Calculated properties

[DFT-HSE06] a Ge dangling bond (backed by two Si and one Ge) near the interface of SiO2 on relaxed Si0.75Ge0.25(001), 1.4 Å into the Si0.75Ge0.25 from interface 1 (remark: one site in one model; this method failed its lab check on Si and SiC): vertical CTL from q = +1 to q = 0 with respect to the Si0.75Ge0.25 VBM = 0.44 eV, Franck-Condon shift in the final state of the +1 → 0 charge transition = 0.28 eV, vertical CTL from q = 0 to q = +1 with respect to the Si0.75Ge0.25 VBM = -0.20 eV, Franck-Condon shift in the final state of the 0 → +1 charge transition = 0.36 eV, mass-weighted distortion ΔQ (+1/0) = 4.0 amu^½ Å